Calculated properties

α-cristobalite SiO2(101) with 4.9 single silanols per nm², reaction O-W(NtBu)2(NMe2)* + NH3 → O-W(NtBu)(NH2)(NHtBu)(NMe2)* (addition across a double bond; following O-H* + W(NtBu)2(NMe2)2 → O-W(NtBu)2(NMe2)* + HNMe2; the grafted W is bonded to one O of the surface), 1.63 nm² cell
functional: HSE06-D3(BJ)//r2SCAN+rVV10
remark: not checked against measurements
transition-state energy relative to the separated reactants: 0.98 eV
reverse activation energy: 0.69 eV